First-principles data

According to r2SCAN+SOC, a neutral Sc interstitial in MgSc14Hf in P4/mmm (32-atom cell, from the pure elements) (remark: doubtful: it includes the strain energy of another functional's geometry) has an energy of formation of 1.96 eV.
At the r2SCAN+rVV10 level, a two-dimensional crystal of BiSnSbTe4 in P2/m (layer count 1) shows a cleavage energy Ecl of 0.30 J m-2.
At the PBEsol level, a (11-20)-oriented surface of Al2InBAs4 in R3m (thickness t = 7.9 Å) shows a computed band gap of 0.83 eV.
According to r2SCAN, a (11-20)-oriented surface of SnLiCsCl6 in P312 (thickness t = 6.5 Å) has a CBM depth below vacuum of 4.14 eV.
At the PBEsol level, Zn4La4Si3Ge in C2 shows a computed band gap of 0.00 eV.
According to HSE06, Co3Ru2 in Immm has a DOS near EF (about ±0.2 eV) of 0.534 states/eV per atom, a spin polarization P close to the Fermi level of -26.45 % and a maximum atom-resolved spin moment of 2.091 μ_B.
At the r2SCAN level, a Si-on-As substitution (Si_{As}) in TiBaAs2O8 in C2/m (substitution level 1/8) (remark: doubtful: two programs disagree under PBEsol) shows a substitutional energy of -2.52 eV.
According to PBEsol, the neutral Ga vacancy (V_{Ga}) (site 2 of 2) in GaMg3 in R-3m (in the magnesium-rich limit, using a cell of 32 atoms) has an energy of formation of 1.01 eV.
According to HSEsol, a (10-10)-oriented surface of ZrBaO3 in R-3c (thickness t = 3.4 Å) has a computed minimum direct energy gap of 4.996 eV. Experimentally, bulk ZrBaO3 (cubic perovskite, Pm-3m) has a smallest direct gap of 5.3 eV (Gamma-Gamma).
According to PBEsol, a P-on-O substitution (P_{O}) (site 1 of 4) in NbTaLa2O8 in P2 (12.5% P substitution) (remark: doubtful) has a computed widest band gap in the vicinity of the Fermi level of 0.686 eV.
At the r2SCAN level, Lu4ScLa3S12 in Pm shows a hole effective mass mh* harmonically averaged over directions of 0.578 m_e and a ΔH_mix relative to LaLuS3 (Pnma) and ScLuS3 (Pnma) of 11.39 meV per atom.
At the MS-PBEl level, a (110)-oriented surface of NbTiSi4 in C2/m (thickness t = 10.2 Å) shows a WF of 3.48 eV.
According to HSE06, a (10-10)-oriented surface of HfK2H6 in P-62m (thickness t = 10.9 Å) has a CBM depth below vacuum of 0.58 eV.
According to TASK, a (001)-oriented surface of TcRb2Br2I4 in C2/m (thickness t = 12.6 Å) (remark: doubtful: a label or description may not fit the structure that was computed) has a WF of 5.22 eV.
According to r2SCAN, AlGaInScO6 in R3 has an average electron effective mass of 0.36 m_e.
According to BEEF-vdW, Fr2PdBr6 in Fm-3m (remark: doubtful: it includes the strain energy of another functional's geometry) has an E_form of -1.17 eV/atom.
At the r2SCAN level, an Y-on-La substitution (Y_{La}) in Cu3PdLa2As4 in P-4m2 (substitution level 1/8) shows a DOS near EF (about ±0.4 eV) of 0.285 states/eV per atom.
At the PBEsol level, neutral Cu in an interstitial position (Cu_{i}) in VInCaF6 in P312 (27-site supercell, all Δμ = 0 relative to the elemental phases) shows an energy of formation of 2.30 eV.
According to r2SCAN, GaPt5P in P4/mmm has a DOS near EF (about ±0.4 eV) of 0.195 states/eV per atom.
According to PBEsol, a (100)-oriented surface of Ni5Pd2Co2 in C2/m (thickness t = 10.2 Å) has a WF of 4.56 eV.
At the PBEsol level, an Al-on-Pt substitution (Al_{Pt}) in Pt2Ta in I4/mmm (substitution level 1/18) shows a substitutional energy of 0.07 eV.
At the PBEsol level, Bi substituting for W (site 2 of 2) in WN in P63mc (1 in 16) (remark: doubtful: two programs disagree under PBEsol) shows a substitutional energy of 5.92 eV.
According to r2SCAN, Sc4As3Te in P63/mmc has an a-axis length of 3.939 Å and a lattice parameter c of 25.80 Å.
According to BEEF-vdW, a (11-20)-oriented surface of MoCrCN in P3m1 (thickness t = 5.6 Å) has a WF of 4.43 eV.